Simulation summary

crystal  space group  method  wavelength of the reflectance dip [nm]  reflectivity at the dip wavelength [%]
Ga5Mg4Sn  P4/mmm, tetragonal  DFT (r2SCAN)  630  83
HfZr5Al3  P63/mcm  DFT (r2SCAN)  500  48